the aqueous cleavage of the Si-N bond of Si(NH2)3-NHSiH3 (a cluster model of silicon nitride) by water (3 further explicit waters, in pure water, associative path) was studied in r2SCAN-D4/SMD//B3LYP-D4 (remark: this method missed its lab check; in ωB97M-V/SMD it lies below a neighboring minimum, so is no barrier from that side), where its Gibbs energy ΔG of transition state 3 (hydrogen transfer step) with respect to infinitely separated reactants at 25 °C equals 13.7 kJ mol⁻¹.
Within ωB97M-V//ωB97X-D3(BJ), gaseous IrMe2⁻ (anion of: dimethyliridium) (remark: a ground state's spin is unsure) is found to have a spin multiplicity of the ground state of 1.
A Zn atom (neighbours O at 1.92, 1.93, 1.99 and 2.08 Å; nearest metal Zn at 2.84 Å; 4.91 Å from the defect) at an O vacancy holding one H (charge 0; as H on metal; the missing O was bonded to 1 Ga and 3 Zn; nearest metals Ga at 1.8 Å, Zn at 1.9 Å, Zn at 2.4 Å, Zn at 2.7 Å and Ga at 2.9 Å) in a-InGaZnO (In:Ga:Zn = 1:3:6) was studied in DFT (r2SCAN) (remark: not checked against measurements; a learned potential made the glass; it may ionize in a larger cell; the isotropic part lacks core polarization; this form is never the stable one in HSE06), where its Fermi contact term a$_{iso}$ for ⁶⁷Zn equals 24.7 MHz, its smallest-magnitude principal value of the ⁶⁷Zn hyperfine tensor equals 23.7 MHz, its ⁶⁷Zn hyperfine tensor eigenvalue of second-largest magnitude equals 24.1 MHz and its ⁶⁷Zn hyperfine tensor eigenvalue of greatest magnitude equals 26.4 MHz.
Within transition-state theory on optB88-vdW//r2SCAN+rVV10, the reaction FC6H4NH2 → C6H5FN* + H* (by C-H scission) on pristine Ru(0001) (1.01 nm² slab cell, gas phase at 10 Pa) (remark: r2SCAN+rVV10 missed its lab check on sticking probabilities) is found to have an Arrhenius activation energy for reaction from the adsorbed state (250 °C) of 0.81 eV, a log10(k/s⁻¹) from the adsorbed state at 250 °C of 5.4, a log10 of the backward rate constant (s⁻¹) at 250 °C of 7.8 and a log10 of the reaction probability per impingement at T = 250 °C of 0.0.
The etch step (*Si)(*SiF)2SiF + MeOH(g) → (*Si)(*SiF)2Si(OCH3) + HF(g) (MeOH replacing F) on F/Si(110) at a coverage of one F on every top-layer Si atom (supercell cross-section 1.25 nm²) was studied in transition-state theory on RPBE//r2SCAN+rVV10 (remark: r2SCAN+rVV10 missed its lab check on barriers), where its base-10 logarithm of the reaction rate in s⁻¹ per unoccupied site, starting from the gaseous reactant at 1 Torr and 25 °C equals -22.6, its base-10 logarithm of the reaction rate in s⁻¹ per unoccupied site, starting from the gaseous reactant at 1 Torr and 250 °C equals -12.4 and its base-10 logarithm of the reaction rate in s⁻¹ per unoccupied site, starting from the gaseous reactant at 1 Torr and 600 °C equals -6.9.
Within rev-vdW-DF2, molybdenum incorporated at one Si lattice site 4.2 Å beneath the TaSi$_2$(10$\bar{1}$2) surface (Si-terminated) (remark: this method missed its lab check on pure metals) is found to have an energy to replace one silicon atom with molybdenum using the elemental solids as reservoirs of 2.11 eV.
Within r2SCAN with spin–orbit coupling + Boltzmann transport with a constant mean free path, SnMo$_6$S$_8$ in R$\bar{3}$ (cell and coordinates from the r²SCAN meta-GGA) (remark: the same calculation in r2SCAN missed its lab check; the mean Hall coefficient's sign depends on the scattering that is assumed) is found to have a weak-field ordinary Hall coefficient at 295 K with the magnetic field along the a axis of 0.663 ×10⁻¹⁰ m³/C, a R$_H$ (ordinary, B → 0, B ∥ c, T = 295 K, negative if electron-like) of 1.04 ×10⁻¹⁰ m³/C and an ordinary Hall coefficient R$_0$ in the weak-field limit at 295 K, averaged over directions (negative for electron-like carriers) of 0.789 ×10⁻¹⁰ m³/C.
Within optB88-vdW//rev-vdW-DF2, loss of one I atom from adsorbed SiClI$_3$ to the surface, forming SiClI$_2$* and I*, on Si-terminated MoSi$_2$(112) in the tetragonal phase (remark: the same calculation in rev-vdW-DF2 missed its lab check; an adsorbate has partly split; the saddle is mainly another motion than the bond's breaking; further bonds break past the saddle) is found to have a forward barrier E$_a$,fwd, referenced to the adsorbed reactant of 0.12 eV.
Within PBEsol on r2SCAN geometries, silver diffusing by the vacancy mechanism in molybdenum (Mo) in Im$\bar{3}$m (occupying the Mo lattice site, associated with a missing Mo atom) (remark: the same calculation in r2SCAN missed its lab check on differences between solutes) is found to have a Q with thermal equilibrium vacancies of 3.73 eV and an activation energy for diffusion with a frozen-in vacancy concentration of 0.75 eV.
An In atom (neighbours O at 2.09, 2.11, 2.11, 2.19 and 2.19 Å; nearest metal Zn at 3.00 Å; 2.99 Å from the defect) at interstitial H (charge 0; as H on metal; nearest metals Zn at 1.7 Å, Zn at 1.8 Å, In at 3.0 Å, In at 3.1 Å and Zn at 3.2 Å) in In-Zn-O in the amorphous phase (In:Zn at. ratio 1:1) was studied in DFT (r2SCAN) (remark: a learned potential made the glass; the structure isn't a minimum in HSE06; this form is never the stable one in HSE06), where its l = 0 component of the spin population in the atom's PAW augmentation sphere equals -0.002 electrons, its l = 1 projected spin population in the atom's PAW augmentation sphere equals -0.002 electrons and its d component of the site-projected spin magnetisation (PAW sphere) equals 0.000 electrons.
W(CH3C(CH2)(CH3)N) adsorbed on Si-terminated tetragonal WSi2(112) was studied in rev-vdW-DF2 (remark: this method missed its lab check), where its energy of formation from W(s), CH$_4$(g), NH$_3$(g) and H$_2$(g) equals 2.73 eV.
Within r2SCAN+rVV10, rutile TiO$_2$ with 1 O replaced by N and 1 by F in a supercell of 16 formula units (lowest arrangement found, stress-free, space group Fmm2) (remark: not checked against measurements) is found to have a mean distance between titanium and its coordinating neighbours of 1.952 Å, a smallest nearest-neighbor distance around Ti of 1.803 Å, an effective CN of Ti atoms of 5.9, a maximum Ti displacement from the ideal position of 0.17 Å, a maximum O displacement from the ideal position of 0.05 Å and a maximum N displacement from the ideal position of 0.02 Å.